With r2SCAN+rVV10, we obtain for ZrO₂:(Y,Ta) in the polar Pca2₁ phase, on 6.25% and 6.25% of cation sites respectively ((001) film at 0% biaxial strain, one quasi-random Zr28Y2Ta2O64 cell, uniform polarization reversal through the tetragonal structure) (remark: this method missed its lab check; probably an upper bound; real films switch at far lower fields) an Ec,int from the path's maximum slope, forward direction of 10.5 MV/cm and an intrinsic coercive field for backward switching, from the steepest slope of the energy path of 8.9 MV/cm.

Calculations on wurtzite-structure GaN with 8.33% of its cation sites occupied by Y ((0001) film at +3% biaxial strain, one quasi-random Ga44Y4N48 cell, uniform polarization reversal through the layered hexagonal structure) with PBEsol (remark: the same calculation in r2SCAN+rVV10 missed its lab check; real films switch at far lower fields) yield an Ec,int from the path's maximum slope, forward direction of 29.2 MV/cm and an intrinsic coercive field for backward switching, from the steepest slope of the energy path of 29.2 MV/cm.

With LDA, we obtain for wurtzite GaN co-doped with Zn (16.7% of cation sites) and Ti (16.7% of cation sites) (stress-free, one quasi-random Ga32Zn8Ti8N48 cell, uniform polarization reversal through the layered hexagonal structure) (remark: the same calculation in r2SCAN+rVV10 missed its lab check; real films switch at far lower fields) an Ec,int from the path's maximum slope, forward direction of 27.1 MV/cm and an intrinsic coercive field for backward switching, from the steepest slope of the energy path of 27.8 MV/cm.

With r2SCAN+rVV10, we obtain for polar orthorhombic (Pca21) HfO2 with Ca on 3.12% of the cation sites, compensating vacancies on 1.56% of the O sites and uncompensated vacancies on 1.56% of the O sites (stress-free, one quasi-random Hf31CaO62 cell, uniform polarization reversal with the polar and spacer layers swapping roles) (remark: this method missed its lab check; real films switch at far lower fields) an Ec,int from the path's maximum slope, forward direction of 15.4 MV/cm and an intrinsic coercive field for backward switching, from the steepest slope of the energy path of 11.8 MV/cm.

With r2SCAN, we obtain for wurtzite AlN co-doped with Sr (4.17% of cation sites) and Sn (4.17% of cation sites) (stress-free, one quasi-random Al44Sr2Sn2N48 cell, uniform polarization reversal through the layered hexagonal structure) (remark: the same calculation in r2SCAN+rVV10 missed its lab check; real films switch at far lower fields) an Ec,int from the path's maximum slope, forward direction of 32.8 MV/cm and an intrinsic coercive field for backward switching, from the steepest slope of the energy path of 33.3 MV/cm.

With PBEsol, we obtain for wurtzite-structure AlN with 16.7% of its cation sites occupied by Gd ((0001) film at +3% biaxial strain, one quasi-random Al40Gd8N48 cell, uniform polarization reversal through the layered hexagonal structure) (remark: the same calculation in r2SCAN+rVV10 missed its lab check; real films switch at far lower fields) an Ec,int from the path's maximum slope, forward direction of 20.5 MV/cm and an intrinsic coercive field for backward switching, from the steepest slope of the energy path of 20.4 MV/cm.

Calculations on Pca2₁ ZrO₂ with 6.25% Ce on the cation sites ((111) film at +2% biaxial strain, one quasi-random Zr30Ce2O64 cell, uniform polarization reversal with the polar and spacer layers swapping roles) with r2SCAN+rVV10 (remark: this method missed its lab check; real films switch at far lower fields) yield an Ec,int from the path's maximum slope, forward direction of 6.3 MV/cm and an intrinsic coercive field for backward switching, from the steepest slope of the energy path of 6.2 MV/cm.

Calculations on Pca2₁ ZrO₂ with 3.12% Mg on cation sites, compensated by vacancies on 1.56% of O sites ((001) film at -2% biaxial strain, one quasi-random Zr31MgO63 cell, uniform polarization reversal with the polar and spacer layers swapping roles) with LDA (remark: the same calculation in r2SCAN+rVV10 missed its lab check; real films switch at far lower fields) yield an Ec,int from the path's maximum slope, forward direction of 11.5 MV/cm and an intrinsic coercive field for backward switching, from the steepest slope of the energy path of 9.0 MV/cm.